(100) marcasite-type copper diselenide surface, film thickness 7.4 Å by GGA-PBEsol => E<sub>vac</sub> − E<sub>F</sub> 5.0 eV
Al3Co, (111) film, about 11 Å thick, with In for the outermost Al by DFT-LDA => E<sub>vac</sub> − E<sub>F</sub> 4.0 eV